Computed values

Crystal  Case  Theory  Remark  Result
vitreous Si3N4  one He atom  rev-vdW-DF2 on r2SCAN+rVV10 geometries  not checked against measurements; a learned potential made the glass  5-cell median of the bottleneck energy on the easiest permeation path through the glass, relative to the permeant in vacuum 2.25 eV; diffusion energy barrier ΔE_diff (top of the easiest pathway through the glass, with the lowest-energy site as zero), median value for 5 cells 2.11 eV
B/P co-doped amorphous silica (3 B and 2 P per 14 Si, Si28B6P4O75 supercell)  one Ne atom, at one cell's bottleneck, in a ring of 5 Si, 1 B, 1 P and 7 O atoms, centred 2.25 Å from the nearest atom of the undisturbed glass, closest contact Ne to B 2.47 Å  r2SCAN on r2SCAN+rVV10 geometries  not checked against measurements; the glass is a bond-switching model  permeation energy barrier ΔE_perm (top of the easiest pathway through the glass, with the free gas as zero) 0.29 eV; bottleneck energy of the easiest diffusion path through the glass, relative to the most stable site 0.36 eV
vitreous HfO2  one Kr atom  PBE0-D3(BJ) on r2SCAN+rVV10 geometries  not checked against measurements; a learned potential made the glass; in some cells the gas only turns or shifts at the saddle, or the barrier is only a lower bound for its path, or a lower path may be missing, or one of the path's saddles is unconfirmed, so the barrier may be too low  5-cell median of the bottleneck energy on the easiest permeation path through the glass, relative to the permeant in vacuum 6.32 eV; diffusion energy barrier ΔE_diff (top of the easiest pathway through the glass, with the lowest-energy site as zero), median value for 5 cells 4.20 eV
hydrogenated amorphous SiCN with 39 atomic percent hydrogen (simulated as Si36N22C28H54)  one He atom, one cell's bottleneck, ring composition 13 Si, 10 C, 3 N, center 1.98 Å from the nearest unperturbed host atom, shortest guest–host distance 2.04 Å (He–H)  r2SCAN+rVV10  not checked against measurements; the glass is a bond-switching model  permeation energy barrier ΔE_perm (top of the easiest pathway through the glass, with the free gas as zero) 0.14 eV; bottleneck energy of the easiest diffusion path through the glass, relative to the most stable site 0.17 eV; zero-point energy correction to the permeation barrier 0.03 eV
amorphous Si2N2O  one Ne atom, at one cell's bottleneck, in a ring of 5 Si, 4 N and 1 O atoms, centred 1.61 Å from the nearest atom of the undisturbed glass, closest contact Ne to O 2.12 Å  r2SCAN on r2SCAN+rVV10 geometries  not checked against measurements; a learned potential made the glass  permeation energy barrier ΔE_perm (top of the easiest pathway through the glass, with the free gas as zero) 2.92 eV; bottleneck energy of the easiest diffusion path through the glass, relative to the most stable site 2.88 eV
hydrogenated amorphous silicon carbonitride (SiCN:H) with 21% H (modelled as Si46N32C26H28)  one HCl molecule, at one cell's bottleneck, in a ring of 11 Si, 5 C and 6 N atoms, centred 1.77 Å from the nearest atom of the undisturbed glass, closest contact H to H 1.42 Å  r2SCAN on r2SCAN+rVV10 geometries  not checked against measurements; the glass is a bond-switching model; for the intact gas, which may also react with the glass  permeation energy barrier ΔE_perm (top of the easiest pathway through the glass, with the free gas as zero) 1.13 eV
vitreous TiO2  one H2O molecule  PBE0-D3(BJ) on r2SCAN+rVV10 geometries  not checked against measurements; a learned potential made the glass; for the intact gas, which may also react with the glass; in some cells the gas reacts beyond the saddle, or a lower path may be missing, or the gas only turns or shifts at the saddle  5-cell median of the bottleneck energy on the easiest permeation path through the glass, relative to the permeant in vacuum 1.51 eV; diffusion energy barrier ΔE_diff (top of the easiest pathway through the glass, with the lowest-energy site as zero), median value for 5 cells 2.11 eV
hydrogenated amorphous Si network (H12Si108) in which 10% of the atoms are H  one HF molecule, at the bottleneck of one cell, ring of 10 Si atoms, centered 2.02 Å from the nearest atom of the unperturbed glass, shortest H–Si distance 2.22 Å  PBE0-D3(BJ) on r2SCAN+rVV10 geometries  not checked against measurements; a learned potential made the glass; bonds of the glass change; for the intact gas, which may also react with the glass; another electronic state may be lower; one of the path's saddles is unconfirmed, so the barrier may be too low  permeation energy barrier ΔE_perm (top of the easiest pathway through the glass, with the free gas as zero) 2.51 eV; bottleneck energy of the easiest diffusion path through the glass, relative to the most stable site 2.83 eV
amorphous SiO2 of low density  one CH4 molecule, at one cell's bottleneck, in a ring of 9 Si and 9 O atoms, centred 2.62 Å from the nearest atom of the undisturbed glass, closest contact H to O 2.24 Å  r2SCAN on r2SCAN+rVV10 geometries  not checked against measurements; the glass is a bond-switching model  permeation energy barrier ΔE_perm (top of the easiest pathway through the glass, with the free gas as zero) 0.25 eV; bottleneck energy of the easiest diffusion path through the glass, relative to the most stable site 0.35 eV
Si30C10O55H30 model of organosilicate glass (SiCOH) with a methyl-to-silicon ratio of 1:3  one Ne atom, at the bottleneck in one periodic cell, closest contact 2.22 Å between Ne of the gas and H of the glass, opening centred 2.05 Å from the nearest atom of the undisturbed structure  r2SCAN on r2SCAN+rVV10 geometries  not checked against measurements; the glass is a bond-switching model  permeation energy barrier ΔE_perm (top of the easiest pathway through the glass, with the free gas as zero) 0.04 eV; bottleneck energy of the easiest diffusion path through the glass, relative to the most stable site 0.10 eV
organosilicate glass (SiCOH) with 25% of its bridges as Si-CH2-Si (Si32C16O48H32 model)  one CH4 molecule  rev-vdW-DF2 on r2SCAN+rVV10 geometries  not checked against measurements; the glass is a bond-switching model; in some cells one of the path's saddles is unconfirmed, so the barrier may be too low  5-cell median of the bottleneck energy on the easiest permeation path through the glass, relative to the permeant in vacuum 0.99 eV; diffusion energy barrier ΔE_diff (top of the easiest pathway through the glass, with the lowest-energy site as zero), median value for 5 cells 1.26 eV
organosilicate glass (SiCOH) with two methyl groups to three Si (modelled as Si27C18O45H54)  one NO molecule  r2SCAN+rVV10  not checked against measurements; the glass is a bond-switching model; the search can miss sites where the gas takes an electron or reacts; in some cells one of the path's saddles is unconfirmed, so the barrier may be too low, or the top is approximate, as no saddle converged, or what the saddle joins is unconfirmed  5-cell median of the bottleneck energy on the easiest permeation path through the glass, relative to the permeant in vacuum 0.05 eV; permeation activation energy EP including zero-point energy (highest point of the easiest path across the glass, gas-phase reference, 5-cell median) 0.08 eV